Simulation summary

When SiCl₄* on Si-terminated CoSi₂(111) at a preadsorbed EtCp coverage of 3.4 nm⁻² (periodic surface cell of 1.49 square nanometres) is calculated with rev-vdW-DF2 (remark: the layer has a lower arrangement that the search missed), the length of the Cl–Si bond in the adsorbed state is 2.04 angstrom.